## LuNi5 (P6/mmm, no. 191)
r2SCAN results
largest atomic magnetic moment: 0.52 μ_B
volume magnetization μ_0M: 0.29 T
absolute DOS spin polarization at E_F: 52 %
energy gain of the FM state over the most stable alternative spin configuration: 28 meV per magnetic atom